Relaxed structures from a DFT study of Mn on Ge's site at the 90° Shockley partial in Ge (Fd-3m)

They can include metastable forms and reference structures, such as a clean host or a free molecule. Learned potentials proposed many of the starting structures, and made any amorphous part.

The defect in the dipole's cell (Ge575Mn, net moment 3.9 μB), relaxed in r2SCAN:
576
Lattice="19.6782 -19.7375 0.0104 21.9969 19.7375 -0.0297 0 0 16.0607" pbc="T T T"
Ge 20.493 -16.855 0.013
Ge 22.777 -16.016 0.012
Ge 15.71 -13.59 0.007
Ge 22.688 -13.555 0.008
Ge 18.03 -12.751 0.01
Ge 24.969 -12.688 0.006
Ge 11.004 -10.304 0.016
Ge 18.012 -10.28 0.007
Ge 24.95 -10.242 0.002
Ge 20.336 -9.455 0.005
Ge 20.378 -6.989 0.006
Ge 27.286 -6.974 -0.006
Ge 15.732 -6.163 0.001
Ge 22.705 -6.161 0.001
Ge 29.594 -6.165 0.016
Ge 8.614 -6.143 0.009
Ge 36.341 -3.829 -0.005
Ge 15.839 -3.692 0.002
Ge 22.825 -3.696 0.002
Ge 29.665 -3.713 0.027
Ge 3.83 -2.874 0.02
Ge 18.212 -2.882 0
Ge 25.16 -2.866 -0.009
Ge 18.53 -0.429 0.008
Ge 1.125 0.415 0.029
Ge 35.465 2.769 -0.02
Ge 7.668 2.921 -0.005
Ge 21.155 2.868 0.001
Ge 14.356 3.018 0.016
Ge 30.588 3.629 0.024
Ge 23.5 3.7 -0.001
Ge 37.775 3.674 -0.014
Ge 16.659 3.761 0.003
Ge 30.627 6.115 0.03
Ge 16.72 6.198 0.006
Ge 23.611 6.164 -0.001
Ge 32.983 6.926 -0.01
Ge 19.027 6.999 -0.002
Ge 25.95 6.978 0.001
Ge 19.051 9.447 0.001
Ge 25.983 9.448 -0.002
Ge 12.157 9.462 -0.015
Ge 14.458 10.257 0.02
Ge 21.353 10.278 -0.007
Ge 28.314 10.268 0.009
Ge 21.318 12.738 -0.009
Ge 28.29 12.746 -0.005
Ge 16.731 13.482 -0.008
Ge 23.622 13.565 -0.011
Ge 23.524 16.027 -0.014
Ge 18.901 16.833 -0.016
Ge 3.49 -0.41 0.081
Ge 7.949 0.451 0.072
Ge 14.432 12.691 0.05
Ge 31.96 -2.877 0.155
Ge 13.925 0.64 0.275
Ge 32.598 -0.526 0.782
Ge 11.604 0.649 1.305
Ge 34.856 -0.656 1.804
Ge 11.039 3.002 1.841
Ge 12.2 -6.085 1.942
Ge 12.237 -3.579 1.874
Ge 24.356 0.407 1.934
Ge 8.713 7.073 1.937
Ge 17.021 -16.862 2.011
Ge 19.32 -16.021 2.019
Ge 19.221 -13.561 2.014
Ge 26.12 -13.521 1.998
Ge 14.49 -12.807 2.015
Ge 21.525 -12.734 2.012
Ge 14.496 -10.307 2.008
Ge 21.498 -10.274 2.01
Ge 28.377 -10.241 1.981
Ge 16.834 -9.469 2.017
Ge 30.692 -9.486 2.001
Ge 9.837 -9.437 2.025
Ge 23.803 -9.437 2.01
Ge 30.691 -7.066 2.007
Ge 16.876 -6.987 2.02
Ge 23.84 -6.983 2.009
Ge 9.845 -6.927 2.012
Ge 19.222 -6.172 2.015
Ge 26.15 -6.161 2.001
Ge 5.035 -3.682 2.033
Ge 19.337 -3.703 2.019
Ge 26.254 -3.706 2.003
Ge 35.246 -3.049 2.026
Ge 21.688 -2.876 2.005
Ge 28.567 -2.901 2.035
Ge 7.358 -2.824 2.043
Ge 14.682 -2.819 1.987
Ge 21.982 -0.419 1.988
Ge 28.84 -0.44 1.964
Ge 17.494 0.419 2.037
Ge 39.353 0.411 1.975
Ge 4.258 2.89 2.013
Ge 17.718 2.877 2.014
Ge 24.654 2.864 1.998
Ge 34.146 3.505 1.992
Ge 20.04 3.699 2.009
Ge 27.041 3.651 1.994
Ge 6.504 3.772 1.979
Ge 13.269 3.897 1.997
Ge 34.147 6.033 1.99
Ge 27.123 6.135 2
Ge 20.147 6.157 2.007
Ge 13.296 6.303 2.01
Ge 29.478 6.946 2.046
Ge 15.607 7.032 2.013
Ge 22.465 6.992 2.004
Ge 29.5 9.444 2.02
Ge 15.611 9.461 2.023
Ge 22.502 9.456 2.004
Ge 17.909 10.266 2.011
Ge 24.822 10.283 2.002
Ge 17.873 12.707 2.012
Ge 24.797 12.751 2
Ge 20.156 13.552 2
Ge 27.117 13.586 2.002
Ge 20.055 16.006 1.991
Ge 22.333 16.848 1.992
Ge 22.006 19.311 1.996
Ge 32.978 -6.266 2.095
Ge 32.962 -3.838 2.147
Ge 15.18 -0.387 2.084
Ge 4.667 0.438 2.087
Ge 31.678 2.761 2.097
Ge 7.081 -0.353 2.196
Ge 31.128 0.341 2.477
Ge 11.743 -0.357 3.608
Ge 11.134 -2.765 3.91
Ge 27.678 0.382 3.936
Ge 35.81 0.351 3.861
Ge 9.883 3.857 3.862
Ge 9.869 6.281 3.921
Ge 20.498 -16.85 4.027
Ge 22.781 -16.011 4.03
Ge 15.718 -13.587 4.018
Ge 22.681 -13.557 4.021
Ge 18.038 -12.754 4.021
Ge 24.971 -12.726 4.015
Ge 11.004 -10.307 4.026
Ge 18.017 -10.285 4.02
Ge 24.937 -10.28 4.014
Ge 20.339 -9.461 4.018
Ge 27.231 -9.461 3.997
Ge 13.332 -9.433 4.007
Ge 20.379 -6.997 4.017
Ge 27.239 -7.031 4.008
Ge 13.352 -6.927 3.985
Ge 29.55 -6.297 4.01
Ge 22.699 -6.165 4.015
Ge 8.685 -6.053 4.03
Ge 15.715 -6.134 4.025
Ge 29.579 -3.889 4.024
Ge 15.794 -3.652 4.033
Ge 22.811 -3.706 4.012
Ge 8.673 -3.531 4.023
Ge 3.802 -2.881 4.03
Ge 18.189 -2.867 4.028
Ge 25.134 -2.881 4.005
Ge 3.469 -0.417 4.035
Ge 25.362 -0.422 3.985
Ge 38.202 -0.439 3.952
Ge 1.14 0.424 4.009
Ge 20.877 0.411 4.03
Ge 28.163 2.819 4.036
Ge 35.477 2.819 3.975
Ge 14.291 2.907 3.981
Ge 21.163 2.868 4.015
Ge 7.616 3.02 4.014
Ge 16.604 3.706 4.016
Ge 23.507 3.699 4.003
Ge 37.798 3.68 3.986
Ge 16.698 6.16 4.018
Ge 23.619 6.168 4.007
Ge 32.993 6.92 4.008
Ge 19.009 6.973 4.013
Ge 25.961 6.986 4.001
Ge 12.158 7.073 4.014
Ge 19.041 9.425 4.013
Ge 12.153 9.492 4.02
Ge 26.001 9.467 4.005
Ge 14.468 10.245 4.038
Ge 21.342 10.267 4.011
Ge 28.336 10.311 4.015
Ge 21.31 12.727 4.008
Ge 28.337 12.804 4.007
Ge 16.731 13.505 4.032
Ge 23.611 13.556 4.005
Ge 23.506 16.015 3.999
Ge 18.91 16.842 4.003
Ge 36.35 -3.794 4.054
Ge 18.505 -0.413 4.084
Ge 14.037 0.444 4.065
Ge 30.604 3.586 4.137
Ge 30.635 6.09 4.079
Ge 14.452 12.668 4.068
Ge 31.809 -2.99 4.177
Ge 8.047 0.631 4.299
Ge 31.223 -0.647 4.761
Ge 10.358 0.64 5.34
Ge 28.906 -0.639 5.769
Ge 10.918 2.983 5.87
Ge 17.006 -16.866 6.033
Ge 19.31 -16.03 6.036
Ge 19.214 -13.568 6.034
Ge 26.116 -13.507 6.038
Ge 14.546 -12.746 6.027
Ge 21.52 -12.744 6.032
Ge 14.523 -10.267 6.013
Ge 21.488 -10.284 6.029
Ge 28.383 -10.255 6
Ge 16.856 -9.45 6.025
Ge 23.792 -9.458 6.021
Ge 30.684 -9.459 6.035
Ge 9.837 -9.444 6.036
Ge 16.892 -6.98 6.022
Ge 23.818 -7.008 6.024
Ge 30.682 -7.037 6.042
Ge 9.846 -6.938 6.034
Ge 19.233 -6.169 6.024
Ge 26.123 -6.203 6.016
Ge 12.194 -6.093 6.009
Ge 26.186 -3.766 6.02
Ge 5.016 -3.699 6.028
Ge 19.348 -3.707 6.024
Ge 12.225 -3.589 5.985
Ge 28.487 -3.021 6.007
Ge 21.695 -2.876 6.021
Ge 35.178 -2.93 6.027
Ge 7.321 -2.818 6.02
Ge 34.91 -0.457 5.96
Ge 21.987 -0.421 6.031
Ge 24.316 0.425 6.009
Ge 39.364 0.409 5.955
Ge 4.26 2.903 6.028
Ge 17.703 2.87 6.028
Ge 24.631 2.879 6.02
Ge 13.229 3.742 5.998
Ge 20.034 3.689 6.019
Ge 27.001 3.692 6.016
Ge 34.31 3.66 6.024
Ge 6.513 3.794 6.043
Ge 34.223 6.138 6.013
Ge 13.264 6.188 6.006
Ge 20.144 6.151 6.02
Ge 27.106 6.163 6.018
Ge 8.727 7.049 5.956
Ge 15.574 6.983 6.026
Ge 22.464 6.982 6.015
Ge 29.458 6.977 6.047
Ge 15.597 9.423 6.04
Ge 22.5 9.447 6.016
Ge 29.493 9.463 6.027
Ge 17.901 10.234 6.022
Ge 24.82 10.271 6.013
Ge 17.879 12.675 6.021
Ge 24.791 12.739 6.009
Ge 20.155 13.55 6.015
Ge 27.107 13.574 6.01
Ge 20.066 16.011 6.011
Ge 22.346 16.851 6.01
Ge 22.044 19.32 5.99
Ge 32.984 -6.269 6.082
Ge 32.958 -3.847 6.131
Ge 14.638 -2.818 6.067
Ge 6.801 -0.38 6.128
Ge 4.495 0.434 6.069
Ge 17.327 0.424 6.097
Ge 31.983 2.805 6.13
Ge 14.899 -0.349 6.204
Ge 32.634 0.392 6.426
Ge 10.228 -0.389 7.62
Ge 27.919 0.355 7.85
Ge 10.856 -2.801 7.916
Ge 36.035 0.371 7.946
Ge 9.886 3.843 7.912
Ge 20.492 -16.854 8.048
Ge 22.776 -16.017 8.046
Ge 15.724 -13.571 8.043
Ge 22.686 -13.557 8.04
Ge 18.042 -12.742 8.044
Ge 24.967 -12.691 8.037
Ge 11.006 -10.3 8.046
Ge 18.016 -10.272 8.04
Ge 24.945 -10.247 8.033
Ge 13.342 -9.458 8.024
Ge 20.338 -9.452 8.037
Ge 27.248 -9.429 8.008
Ge 13.379 -6.968 8.001
Ge 20.376 -6.987 8.038
Ge 27.273 -6.987 8.024
Ge 15.734 -6.162 8.033
Ge 22.7 -6.163 8.034
Ge 29.582 -6.187 8.046
Ge 8.615 -6.142 8.039
Ge 36.332 -3.804 8.008
Ge 8.532 -3.665 8.028
Ge 15.84 -3.691 8.034
Ge 22.812 -3.699 8.036
Ge 18.214 -2.882 8.034
Ge 25.142 -2.874 8.026
Ge 18.532 -0.428 8.043
Ge 25.51 -0.425 7.957
Ge 38.341 -0.439 7.99
Ge 20.868 0.412 8.026
Ge 28.198 2.823 7.983
Ge 35.51 2.811 8.039
Ge 7.667 2.921 8.025
Ge 21.151 2.867 8.031
Ge 14.355 3.017 8.047
Ge 23.493 3.701 8.027
Ge 37.814 3.698 8.028
Ge 16.658 3.761 8.034
Ge 30.639 6.102 8.035
Ge 16.72 6.198 8.037
Ge 23.607 6.164 8.027
Ge 9.861 6.266 7.966
Ge 32.994 6.931 8.02
Ge 12.161 7.038 8.009
Ge 19.028 6.995 8.028
Ge 25.946 6.981 8.026
Ge 19.053 9.441 8.031
Ge 12.158 9.46 8.016
Ge 25.981 9.451 8.025
Ge 14.463 10.246 8.048
Ge 21.353 10.278 8.024
Ge 28.31 10.278 8.032
Ge 21.32 12.737 8.022
Ge 28.288 12.752 8.022
Ge 16.729 13.497 8.013
Ge 23.624 13.565 8.02
Ge 23.527 16.027 8.019
Ge 18.902 16.83 8.013
Ge 29.62 -3.74 8.053
Ge 3.832 -2.872 8.053
Ge 3.493 -0.408 8.117
Ge 1.128 0.416 8.07
Ge 7.949 0.452 8.102
Ge 30.611 3.601 8.056
Ge 14.441 12.676 8.076
Ge 31.935 -2.99 8.174
Ge 13.927 0.639 8.306
Ge 32.509 -0.645 8.68
Ge 11.604 0.648 9.335
Ge 34.796 -0.641 9.781
Ge 12.238 -3.579 9.906
Ge 11.039 3.001 9.872
Ge 26.119 -13.522 10.029
Ge 21.525 -12.734 10.046
Ge 14.496 -10.305 10.041
Ge 21.498 -10.274 10.042
Ge 28.376 -10.243 10.013
Ge 30.69 -9.489 10.032
Ge 23.803 -9.437 10.042
Ge 30.687 -7.069 10.04
Ge 23.839 -6.983 10.041
Ge 9.846 -6.927 10.042
Ge 19.222 -6.172 10.048
Ge 26.149 -6.162 10.033
Ge 12.2 -6.084 9.974
Ge 26.251 -3.707 10.034
Ge 35.231 -3.035 10.033
Ge 21.688 -2.875 10.044
Ge 14.682 -2.819 10.019
Ge 21.988 -0.419 10.03
Ge 28.795 -0.438 9.972
Ge 24.364 0.407 9.985
Ge 39.352 0.409 10.03
Ge 4.258 2.89 10.046
Ge 17.718 2.877 10.046
Ge 24.652 2.865 10.021
Ge 34.156 3.511 10.039
Ge 20.04 3.698 10.041
Ge 27.036 3.657 10.011
Ge 6.504 3.772 10.011
Ge 13.269 3.897 10.028
Ge 34.148 6.039 10.027
Ge 27.121 6.139 10.021
Ge 20.147 6.156 10.038
Ge 13.296 6.303 10.041
Ge 15.607 7.032 10.045
Ge 22.465 6.991 10.035
Ge 29.475 6.953 10.049
Ge 8.713 7.071 9.968
Ge 29.499 9.448 10.033
Ge 22.502 9.455 10.035
Ge 17.909 10.265 10.035
Ge 24.822 10.282 10.032
Ge 17.873 12.706 10.03
Ge 24.798 12.75 10.031
Ge 20.156 13.551 10.03
Ge 27.117 13.586 10.033
Ge 20.055 16.004 10.022
Ge 22.333 16.847 10.023
Ge 22.007 19.31 10.036
Ge 17.024 -16.864 10.06
Ge 19.321 -16.021 10.058
Ge 19.221 -13.562 10.05
Ge 14.492 -12.805 10.05
Ge 16.835 -9.469 10.05
Ge 9.838 -9.437 10.055
Ge 16.877 -6.987 10.053
Ge 32.983 -6.298 10.119
Ge 5.035 -3.683 10.065
Ge 19.337 -3.702 10.054
Ge 28.563 -2.901 10.07
Ge 7.359 -2.824 10.074
Ge 15.181 -0.387 10.117
Ge 4.67 0.438 10.121
Ge 17.496 0.419 10.071
Ge 31.681 2.783 10.132
Ge 15.611 9.46 10.056
Ge 32.971 -3.881 10.172
Ge 7.084 -0.353 10.228
Ge 31.086 0.368 10.341
Ge 11.742 -0.357 11.639
Ge 11.133 -2.766 11.94
Ge 35.707 0.296 11.932
Ge 9.884 3.856 11.893
Ge 24.974 -12.722 12.047
Ge 24.942 -10.274 12.045
Ge 20.336 -9.464 12.05
Ge 27.236 -9.451 12.028
Ge 13.329 -9.435 12.04
Ge 20.381 -6.998 12.05
Ge 27.25 -7.019 12.039
Ge 13.352 -6.929 12.016
Ge 29.56 -6.275 12.043
Ge 22.703 -6.163 12.048
Ge 22.822 -3.703 12.047
Ge 25.149 -2.875 12.042
Ge 25.41 -0.418 12.028
Ge 38.147 -0.447 11.978
Ge 1.144 0.423 12.044
Ge 27.742 0.391 12.001
Ge 35.437 2.778 12.039
Ge 14.291 2.907 12.012
Ge 21.167 2.869 12.045
Ge 7.617 3.019 12.045
Ge 16.604 3.708 12.048
Ge 23.513 3.698 12.033
Ge 37.766 3.657 12.026
Ge 23.622 6.167 12.037
Ge 9.869 6.28 11.952
Ge 32.985 6.917 12.042
Ge 19.009 6.976 12.043
Ge 25.965 6.985 12.031
Ge 12.158 7.073 12.045
Ge 19.04 9.428 12.041
Ge 26.002 9.465 12.034
Ge 21.342 10.266 12.042
Ge 28.339 10.303 12.041
Ge 21.309 12.726 12.038
Ge 28.338 12.798 12.035
Ge 16.729 13.495 12.045
Ge 23.611 13.554 12.035
Ge 23.504 16.013 12.03
Ge 18.905 16.841 12.028
Ge 20.502 -16.851 12.063
Ge 22.783 -16.009 12.063
Ge 15.703 -13.606 12.055
Ge 22.684 -13.555 12.054
Ge 18.027 -12.763 12.055
Ge 11.003 -10.31 12.058
Ge 18.013 -10.292 12.052
Ge 8.685 -6.055 12.061
Ge 15.714 -6.135 12.057
Ge 29.609 -3.86 12.058
Ge 36.351 -3.81 12.056
Ge 15.794 -3.652 12.066
Ge 8.673 -3.533 12.054
Ge 3.802 -2.884 12.062
Ge 18.189 -2.867 12.061
Ge 3.472 -0.419 12.067
Ge 18.508 -0.412 12.119
Ge 14.036 0.445 12.095
Ge 20.882 0.412 12.068
Ge 28.154 2.841 12.052
Ge 30.56 3.643 12.147
Ge 30.618 6.122 12.081
Ge 16.698 6.162 12.051
Ge 12.151 9.492 12.051
Ge 14.465 10.246 12.072
Ge 14.447 12.668 12.108
Ge 31.852 -2.976 12.173
Ge 8.049 0.631 12.33
Ge 31.485 -0.561 12.584
Ge 10.359 0.64 13.372
Ge 29.101 -0.583 13.793
Ge 10.919 2.983 13.901
Ge 14.509 -10.289 14.044
Ge 28.383 -10.253 14.031
Ge 26.144 -6.177 14.047
Ge 12.193 -6.094 14.04
Ge 12.224 -3.59 14.015
Ge 28.549 -2.957 14.043
Ge 7.32 -2.82 14.05
Ge 34.743 -0.603 14.004
Ge 24.344 0.42 14.046
Ge 39.34 0.397 13.973
Ge 13.23 3.742 14.028
Ge 20.037 3.692 14.049
Ge 34.184 6.079 14.047
Ge 13.264 6.188 14.037
Ge 22.468 6.981 14.046
Ge 8.728 7.051 13.987
Ge 22.501 9.446 14.047
Ge 24.822 10.268 14.044
Ge 17.874 12.678 14.047
Ge 24.791 12.736 14.04
Ge 20.152 13.549 14.044
Ge 27.109 13.566 14.041
Ge 20.058 16.008 14.04
Ge 22.339 16.85 14.038
Ge 22.03 19.317 14.013
Ge 16.996 -16.876 14.062
Ge 19.302 -16.035 14.066
Ge 19.212 -13.572 14.064
Ge 26.118 -13.506 14.069
Ge 14.511 -12.778 14.058
Ge 21.519 -12.742 14.062
Ge 21.492 -10.28 14.06
Ge 16.844 -9.463 14.055
Ge 30.682 -9.456 14.065
Ge 9.835 -9.446 14.067
Ge 23.798 -9.447 14.052
Ge 16.887 -6.989 14.053
Ge 23.835 -6.994 14.055
Ge 30.681 -7.035 14.074
Ge 9.845 -6.94 14.064
Ge 19.231 -6.173 14.054
Ge 32.973 -6.249 14.118
Ge 5.017 -3.705 14.058
Ge 19.35 -3.709 14.054
Ge 26.238 -3.732 14.05
Ge 35.216 -2.998 14.055
Ge 21.7 -2.875 14.053
Ge 14.636 -2.818 14.098
Ge 22.005 -0.422 14.064
Ge 4.499 0.434 14.099
Ge 17.324 0.425 14.127
Ge 31.771 2.723 14.111
Ge 4.263 2.902 14.059
Ge 17.705 2.871 14.059
Ge 24.637 2.877 14.051
Ge 34.174 3.574 14.054
Ge 27.004 3.691 14.051
Ge 6.515 3.795 14.073
Ge 20.145 6.155 14.05
Ge 27.107 6.162 14.051
Ge 15.573 6.987 14.059
Ge 29.459 6.974 14.081
Ge 15.594 9.427 14.075
Ge 29.492 9.459 14.058
Ge 17.899 10.237 14.05
Ge 32.957 -3.823 14.173
Ge 6.802 -0.382 14.159
Ge 14.897 -0.349 14.234
Mn 32.527 0.405 14.547
Ge 10.228 -0.389 15.651
Ge 10.855 -2.802 15.946
Ge 35.972 0.319 15.929
Ge 27.997 0.358 15.875
Ge 9.886 3.844 15.942
Ge 27.253 -9.419 16.038
Ge 13.378 -6.971 16.03
Ge 25.559 -0.422 15.989
Ge 38.307 -0.44 16.005
Ge 20.867 0.413 16.048
Ge 28.199 2.833 16.027
Ge 9.861 6.266 15.996
Ge 12.161 7.04 16.039
Ge 13.339 -9.461 16.053
Ge 8.531 -3.666 16.058
